First-principles data

CsAuCl4 [C2/c, monoclinic], electrons in the conduction band
functional: HSE06 with spin–orbit coupling
highest power factor over relaxation time (600 K): 18 ×10¹⁰ W/(m K² s)
highest power factor over relaxation time (900 K): 18 ×10¹⁰ W/(m K² s)